We ran HSE06+BSE on rhombohedral CdZrN2 (R-3m, rhombohedral) and found that its n(589 nm) with excitonic effects is 3.202. When MgSbO2F (P21/m) is calculated with HSE06+BSE, the n(589 nm) with excitonic effects is 2.204. We ran HSE06+BSE on orthorhombic RbTaO3 (Cmmm, orthorhombic) and found that its n(589 nm) with excitonic effects is 2.270. When orthorhombic ordered Si0.75Ge0.25O2 (Pmmm, orthorhombic) is calculated with HSE06+BSE, the n(589 nm) with excitonic effects is 1.826. We ran HSE06+BSE on trigonal Sc2GaAl3N6 (P3m1, trigonal) and found that its n(589 nm) with excitonic effects is 2.680. When trigonal Rb2InScS4 (P-3m1, trigonal) is calculated with HSE06+BSE, the n(589 nm) with excitonic effects is 2.551. When tetragonal CdSiN2 (I-42d, tetragonal) (under 15 GPa) is calculated with HSE06+BSE, the n(589 nm) with excitonic effects is 2.345. When monoclinic Sr2ZnO2Br2 (C2/m, monoclinic) (-1% biaxial strain parallel to (100)) is calculated with HSE06+BSE, the n(589 nm) with excitonic effects is 2.060. When BeSe (P4/nmm) is calculated with HSE06+BSE, the n(589 nm) with excitonic effects is 2.552. When MgB2GeN4 (I-42m) is calculated with G0W0+BSE, the n(589 nm) with excitonic effects is 2.277. When rhombohedral ordered Mg0.5Zn0.5O (R-3m, rhombohedral) (strained +5.4% in shear between [0001] and [11-20]) is calculated with HSE06+BSE, the n(589 nm) with excitonic effects is 2.023. We ran HSE06+BSE on Mg2SeI2 (P-3m1) (on the lattice of Mg2SeBr2) and found that its n(589 nm) with excitonic effects is 2.551. In the lab, unstrained SiC (hexagonal, P63mc) shows a refractive index of 2.68 (single crystal, at 495.9 nm, 298 K). We ran G0W0+BSE on trigonal SiC (P3m1, trigonal) (+3% equibiaxial strain in (11-20), other strain components zero) and found that its n(589 nm) with excitonic effects is 2.699. We ran G0W0+BSE on tetragonal Ga2AlN3 (I-4m2, tetragonal) (under 5 GPa) and found that its n(589 nm) with excitonic effects is 2.253. When orthorhombic ordered Sn0.5Si0.5O2 (Cmmm, orthorhombic) (under 10 GPa) is calculated with G0W0+BSE, the n(589 nm) with excitonic effects is 1.847. We ran G0W0+BSE on orthorhombic ordered Sn0.25Ge0.5Si0.25O2 (Cmmm, orthorhombic) and found that its n(589 nm) with excitonic effects is 1.930.